Computed values

* NbW2CN2 [P-6m2], neutral W vacancy, 24-atom cell, from the pure elements: DFT (PBEsol) E_form 3.08 eV
* SnGe2SiO8 [Pmmm], neutral Sn-on-Ge antisite (site 2 of 2), 36-atom cell, from the pure elements: MACE-MPA-0 (machine-learned potential) E_form 0.68 eV
* TaWSe4 [P-6m2, hexagonal], neutral selenium vacancy (V_Se) (next to 3 W), 24-atom cell, from the pure elements: PET-OMAD-S (machine-learned potential) (remark: doubtful: it includes the strain energy of another functional's geometry) E_form 3.62 eV
* K2PdH4 [I4/mmm, tetragonal], neutral palladium vacancy (V_Pd), 35-atom cell, from the pure elements: DFT (PBEsol) E_form 1.27 eV
* monoclinic ZrO2 [P21/c], neutral O vacancy (3-fold site), 24-atom cell, O-rich: DFT (PBE) (remark: doubtful: it includes the strain energy of another functional's geometry) E_form 6.07 eV
* Mo2S3Se [P3m1], neutral S vacancy (site 2 of 3), 24-atom cell, from the pure elements: MACE-MPA-0+D3(BJ) (machine-learned potential) E_form 3.14 eV
* W2MoSi6 [C222, orthorhombic], neutral antisite tungsten on the molybdenum sublattice (W_Mo), 36-atom cell, from the pure elements: DFT (PBEsol) E_form 0.61 eV
* manganous sulfide [R-3m, rhombohedral], neutral sulfur vacancy (V_S), 28-atom cell, Mn-rich: DFT (PBE) E_form 1.91 eV
* cadmium diarsenide [I4122, tetragonal], neutral cadmium vacancy (V_Cd), 24-atom cell, Cd-rich: DFT (PBEsol) E_form 2.01 eV
* ordered LiTa0.5Nb0.5S3 [R3, rhombohedral], neutral antisite niobium on the lithium sublattice (Nb_Li) (site 2 of 2), 30-atom cell, from the pure elements: DFT (PBEsol) E_form 0.03 eV
* W2Mo2Se7Te [P3m1], neutral Se vacancy (site 5 of 7), 36-atom cell, from the pure elements: PBE+D3(BJ) E_form 3.31 eV
* In2AlNSb2 [P3m1, trigonal], neutral indium vacancy (V_In) (3-fold site), 24-atom cell, from the pure elements: DFT (PBEsol) E_form 1.20 eV
* LuTiSi [P4/nmm, tetragonal], neutral titanium vacancy (V_Ti), 24-atom cell, from the pure elements: r2SCAN+D3(BJ) (remark: doubtful: it includes the strain energy of another functional's geometry) E_form 2.86 eV
* CdZn5O6 [Pmm2], neutral Zn vacancy (site 2 of 3), 24-atom cell, from the pure elements: SevenNet-l3i5 (machine-learned potential) E_form 5.31 eV
* ordered InP0.4As0.2Sb0.4 [Cm, monoclinic], neutral indium vacancy (V_In) (next to 1 As and 3 Sb), 30-atom cell, from the pure elements: PET-OMat-S (machine-learned potential) E_form 1.65 eV
* HfTi2NbN4 [Pmm2], neutral Ti vacancy (site 2 of 2), 32-atom cell, from the pure elements: DFT (PBEsol) (remark: doubtful: it includes the strain energy of another functional's geometry) E_form 3.16 eV
* CrFeB4 [P-6m2, hexagonal], neutral antisite chromium on the iron sublattice (Cr_Fe), 24-atom cell, from the pure elements: DFT (PBEsol) E_form 0.10 eV
* NbSiC2 [P63mc, hexagonal], neutral carbon vacancy (V_C) (next to 1 Nb and 3 Si), 32-atom cell, from the pure elements: PET-MAD-S 1.6 (machine-learned potential) E_form 2.38 eV
* VSeO4 [P21/c, monoclinic], neutral oxygen vacancy (Vac_O) (next to 1 Se and 2 V), 48-atom cell, from the pure elements: DFT (r2SCAN) E_form 3.69 eV
* Si2CGe [R3m, rhombohedral], neutral germanium vacancy (V_Ge) (site 2 of 2), 32-atom cell, from the pure elements: DFT (LDA) (remark: doubtful: it includes the strain energy of another functional's geometry) E_form -0.31 eV
* Sr2HfO4 [P42/ncm], neutral O vacancy (site 3 of 3), 28-atom cell, from the pure elements: DFT (PBEsol) E_form 6.79 eV
* TiVO4 [Cmmm], neutral V vacancy, 24-atom cell, from the pure elements: DFT (PBEsol) E_form 6.68 eV
* Mg2GeO4 [Fd-3m], neutral O vacancy, 28-atom cell, from the pure elements: BLYP+D3 (remark: doubtful: it includes the strain energy of another functional's geometry) E_form 4.51 eV
* Al2PAs [P3m1], neutral H interstitial, 48-atom cell, from the pure elements: PET-OMat-S+D3(BJ) (machine-learned potential) E_form 1.41 eV
* matlockite-type BaFCl [P4/nmm], neutral Ba vacancy, 24-atom cell, from the pure elements: DFT (PBE) (remark: doubtful: it includes the strain energy of another functional's geometry) E_form 11.19 eV
* In3GaP3Sb [Pm], neutral In interstitial, 32-atom cell, from the pure elements: PBE+D3(BJ) (remark: doubtful: it includes the strain energy of another functional's geometry) E_form 2.36 eV
* molybdenum mononitride [P63/mmc, hexagonal], neutral molybdenum vacancy (V_Mo) (site 2 of 2), 32-atom cell, N-rich: DFT (PBEsol) E_form -0.95 eV
* ordered Sb2Se1.5Te1.5 [Pm, monoclinic], neutral tellurium vacancy (V_Te) (site 1 of 6), 40-atom cell, from the pure elements: DFT (LDA) (remark: doubtful: it includes the strain energy of another functional's geometry) E_form 1.35 eV
* fcc Ir [Fm-3m], neutral C interstitial, 27-atom cell, from the pure elements: DFT (r2SCAN) E_form 2.81 eV
* ordered Zr0.5Ti0.5N [R-3m, rhombohedral], neutral titanium vacancy (V_Ti), 28-atom cell, from the pure elements: PET-OMat-S (machine-learned potential) E_form 3.06 eV
* CdHg3SeTe3 [Pmm2], neutral Cd interstitial, 32-atom cell, from the pure elements: DFT (PBEsol) E_form 1.10 eV
* Ga5InAs6 [P3m1, trigonal], neutral lithium in an interstitial position (Li_i), 36-atom cell, from the pure elements: AM05 (remark: doubtful: it includes the strain energy of another functional's geometry) E_form 0.10 eV